Computed values

We ran LAK on r2SCAN geometries on a Zn atom (bonded to 4 O; 2.95 Å from the defect) at an O vacancy holding one H (charge -1; as H on metal; the missing O was bonded to 1 Ga and 2 Zn; nearest metals Ga at 1.5 Å, Zn at 1.5 Å, Zn at 1.9 Å, Zn at 3.1 Å and Zn at 3.2 Å) in amorphous oxide of Ga and Zn in the atomic ratio 1:5 (remark: such values missed their lab check; a learned potential made the glass; it may ionize in a larger cell; metals trap two of the electrons, and in HSE06 such forms are almost never as stable as charge +1) and found that its ⁶⁷Zn quadrupolar coupling constant C_Q is -31.5 MHz. When a Zn atom (bonded to 5 O; 2.58 Å from the defect) at interstitial H (charge -1; as a hydroxyl; nearest metals Ga at 2.5 Å, Ga at 2.5 Å, Ga at 2.5 Å, Zn at 2.6 Å and Ga at 3.2 Å) in amorphous Ga-Zn oxide (Ga:Zn = 5:1) is calculated with HSE06 on r2SCAN geometries (remark: such values missed their lab check; a learned potential made the glass; metals trap two of the electrons), the ⁶⁷Zn quadrupolar coupling constant C_Q is -18.6 MHz. When a Zn atom (bonded to 4 O at 1.92 to 2.00 Å) in amorphous oxide of Ga and Zn in the atomic ratio 1:2 (defect-free quenched configuration #7) is calculated with r2SCAN with semicore states (remark: such values missed their lab check; a learned potential made the glass), the ⁶⁷Zn quadrupolar coupling constant C_Q is 28.7 MHz. We ran HSE06 on r2SCAN geometries on a Zn atom (bonded to 4 O; 2.59 Å from the defect) at two interstitial H from a split H2 (charge 0; as one H on metal and a hydroxyl; the metals nearest to either H are Zn at 1.7 Å, Zn at 1.7 Å, Zn at 2.3 Å, Zn at 2.4 Å and Zn at 2.6 Å) in amorphous oxide of In and Zn in the atomic ratio 1:5 (remark: such values missed their lab check; a learned potential made the glass) and found that its ⁶⁷Zn quadrupolar coupling constant C_Q is 24.1 MHz. We ran r2SCAN with semicore states on a Zn atom (bonded to 4 O at 1.90 to 2.16 Å) in amorphous oxide of Ga and Zn in the atomic ratio 1:1 (defect-free quenched configuration #5) (remark: such values missed their lab check; a learned potential made the glass) and found that its ⁶⁷Zn quadrupolar coupling constant C_Q is 31.6 MHz. When a Zn atom (bonded to 4 O; 2.49 Å from the defect) at two interstitial H from a split H2 (charge 0; as one H on metal and a hydroxyl; the metals nearest to either H are Zn at 1.6 Å, Zn at 1.7 Å, Zn at 2.5 Å, Zn at 2.5 Å and In at 2.7 Å) in amorphous In-Zn oxide (In:Zn = 1:3) is calculated with HSE06 on r2SCAN geometries (remark: such values missed their lab check; a learned potential made the glass; includes a lasting rearrangement of the glass), the ⁶⁷Zn quadrupolar coupling constant C_Q is -15.5 MHz. We ran LAK on r2SCAN geometries on a Zn atom (neighbours O at 1.94, 1.98 and 2.03 Å; H at 1.74 Å; nearest metal Zn at 3.01 Å; 1.74 Å from the defect) at an O vacancy holding one H (charge +1; as H on metal; the missing O was bonded to 4 Zn; nearest metals Zn at 1.9 Å, Zn at 1.9 Å, Zn at 1.9 Å, Zn at 2.2 Å and Ga at 3.4 Å) in amorphous 5:1:6 indium-gallium-zinc oxide (remark: such values missed their lab check; a learned potential made the glass) and found that its ⁶⁷Zn quadrupolar coupling constant C_Q is -12.8 MHz and its quadrupolar asymmetry parameter η_Q is 0.44. We ran DFT-r2SCAN on a Zn atom (neighbours O at 1.95, 1.98 and 2.02 Å; H at 1.75 Å; nearest metal Zn at 3.11 Å; 1.75 Å from the defect) at interstitial H (charge -1; as H on metal; nearest metals Zn at 1.7 Å, In at 1.9 Å, Zn at 2.9 Å, Zn at 3.4 Å and Ga at 3.5 Å) in amorphous 2:1:3 indium-gallium-zinc oxide (remark: such values missed their lab check; a learned potential made the glass; usually not the lowest form at this charge; includes a lasting rearrangement of the glass) and found that its ⁶⁷Zn quadrupolar coupling constant C_Q is 14.3 MHz and its quadrupolar asymmetry parameter η_Q is 0.74. When a Zn atom (bonded to 3 O and 1 H; to 4 O without the defect; 1.72 Å from the defect) at interstitial H (charge -1; as H on metal; nearest metals Zn at 1.6 Å, Zn at 1.7 Å, Zn at 2.8 Å, Zn at 2.8 Å and Ga at 2.9 Å) in amorphous 1:3:6 indium-gallium-zinc oxide is calculated with HSE06 on r2SCAN geometries (remark: such values missed their lab check; a learned potential made the glass; usually not the lowest form at this charge; includes a lasting rearrangement of the glass; the sign means little, as η is near 1), the ⁶⁷Zn quadrupolar coupling constant C_Q is -14.9 MHz. When a Zn atom (bonded to 4 O; 3.22 Å from the defect) at interstitial H (charge -1; as H on metal; nearest metals Zn at 1.7 Å, In at 2.0 Å, Zn at 2.7 Å, In at 2.8 Å and Zn at 2.9 Å) in amorphous oxide of In and Zn in the atomic ratio 1:2 is calculated with DFT-r2SCAN (remark: such values missed their lab check; a learned potential made the glass; usually not the lowest form at this charge; includes a lasting rearrangement of the glass), the ⁶⁷Zn quadrupolar coupling constant C_Q is 20.3 MHz and the quadrupolar asymmetry parameter η_Q is 0.71. When a Zn atom (bonded to 5 O at 1.95 to 2.42 Å) in amorphous In-Ga-Zn oxide (In:Ga:Zn = 2:3:1) (defect-free, quenched sample 7) is calculated with LAK on r2SCAN geometries (remark: such values missed their lab check; a learned potential made the glass), the ⁶⁷Zn quadrupolar coupling constant C_Q is -21.1 MHz. We ran HSE06 on r2SCAN geometries on a Zn atom (bonded to 4 O; 3.73 Å from the defect) at an O vacancy (charge +2; the missing O was bonded to 1 In and 2 Zn; nearest metals Zn at 2.1 Å, Zn at 2.1 Å, In at 2.5 Å, In at 3.4 Å and Zn at 3.5 Å) in amorphous oxide of In and Zn in the atomic ratio 1:1 (remark: such values missed their lab check; a learned potential made the glass) and found that its ⁶⁷Zn quadrupolar coupling constant C_Q is 17.3 MHz. We ran DFT-r2SCAN on a Zn atom (bonded to 3 O; 3.88 Å from the defect) at an O vacancy holding one H (charge -1; as H on metal; the missing O was bonded to 2 In, 1 Ga and 1 Zn; nearest metals Ga at 1.8 Å, In at 2.1 Å, In at 2.2 Å, Zn at 2.2 Å and In at 3.5 Å) in amorphous 5:1:3 indium-gallium-zinc oxide (remark: such values missed their lab check; a learned potential made the glass; it may ionize in a larger cell; metals trap two of the electrons, and in HSE06 such forms are almost never as stable as charge +1) and found that its ⁶⁷Zn quadrupolar coupling constant C_Q is 56.1 MHz and its quadrupolar asymmetry parameter η_Q is 0.41. We ran LAK on r2SCAN geometries on a Zn atom (bonded to 4 O; 3.11 Å from the defect) at an O vacancy (charge 0; the missing O was bonded to 2 In and 1 Ga; nearest metals In at 1.3 Å, In at 1.9 Å, Ga at 2.6 Å, Zn at 3.1 Å and In at 3.9 Å) in amorphous In-Ga-Zn oxide (In:Ga:Zn = 4:1:1) (remark: such values missed their lab check; a learned potential made the glass) and found that its ⁶⁷Zn quadrupolar coupling constant C_Q is -28.8 MHz. When a Zn atom (bonded to 4 O at 1.91 to 2.18 Å) in amorphous Ga-Zn oxide (Ga:Zn = 2:1) (defect-free, quenched sample 6) is calculated with LAK on r2SCAN geometries (remark: such values missed their lab check; a learned potential made the glass), the ⁶⁷Zn quadrupolar coupling constant C_Q is 51.5 MHz. We ran HSE06 on r2SCAN geometries on a Zn atom (neighbours O at 1.95, 1.97, 1.98 and 2.13 Å; nearest metal Ga at 2.95 Å; 2.15 Å from the defect) at interstitial H (charge +1; as a hydroxyl; nearest metals Zn at 2.2 Å, Zn at 2.4 Å, In at 2.6 Å, Zn at 2.6 Å and Ga at 2.9 Å) in amorphous 1:3:2 indium-gallium-zinc oxide (remark: such values missed their lab check; a learned potential made the glass; the sign means little, as η is near 1) and found that its ⁶⁷Zn quadrupolar coupling constant C_Q is 20.2 MHz and its quadrupolar asymmetry parameter η_Q is 0.99. We ran HSE06 on r2SCAN geometries on a Zn atom (with a share of the trapped electrons; neighbours O at 1.91, 1.94 and 2.07 Å; nearest metal In at 2.66 Å; 1.99 Å from the defect) at an O vacancy with one H 3.5 Å away (charge -1; as H on metal; the missing O was bonded to 1 In and 3 Zn; the metals nearest to the vacant site are In at 1.6 Å, In at 1.8 Å, Zn at 2.0 Å, Zn at 3.6 Å and In at 3.9 Å) in amorphous InGaZnO4 quenched at 270 K/ps (remark: such values missed their lab check; a learned potential made the glass; metals trap two of the electrons, and in HSE06 such forms are almost never as stable as charge +1; includes a lasting rearrangement of the glass; the sign means little, as η is near 1) and found that its ⁶⁷Zn quadrupolar coupling constant C_Q is -16.2 MHz and its quadrupolar asymmetry parameter η_Q is 0.95. We ran HSE06 on r2SCAN geometries on a Zn atom (bonded to 4 O; 2.24 Å from the defect) at an O vacancy (charge +2; the missing O was bonded to 4 Zn; nearest metals Zn at 1.9 Å, Zn at 2.2 Å, Zn at 2.4 Å, Zn at 2.7 Å and Zn at 2.9 Å) in amorphous 1:1:2 indium-gallium-zinc oxide (remark: such values missed their lab check; a learned potential made the glass) and found that its ⁶⁷Zn quadrupolar coupling constant C_Q is 28.4 MHz. When a Zn atom (bonded to 5 O; 3.62 Å from the defect) at an O vacancy with one H 3.9 Å away (charge -1; as H on metal; the missing O was bonded to 1 In, 2 Ga and 1 Zn; the metals nearest to the vacant site are Ga at 1.8 Å, In at 2.0 Å, In at 2.2 Å, Zn at 2.5 Å and In at 3.2 Å) in amorphous In-Ga-Zn oxide (In:Ga:Zn = 1:2:1) is calculated with HSE06 on r2SCAN geometries (remark: such values missed their lab check; a learned potential made the glass; the structure isn't a minimum in HSE06; metals trap two of the electrons, and in HSE06 such forms are almost never as stable as charge +1), the ⁶⁷Zn quadrupolar coupling constant C_Q is 18.9 MHz. When a Zn atom (bonded to 5 O; 3.39 Å from the defect) at an O vacancy holding one H (charge +1; as H on metal; the missing O was bonded to 3 In; nearest metals In at 2.0 Å, In at 2.3 Å, In at 2.4 Å, In at 3.1 Å and In at 3.2 Å) in amorphous oxide of In and Zn in the atomic ratio 2:1 is calculated with LAK on r2SCAN geometries (remark: such values missed their lab check; a learned potential made the glass; the structure isn't a minimum in HSE06), the ⁶⁷Zn quadrupolar coupling constant C_Q is 21.7 MHz.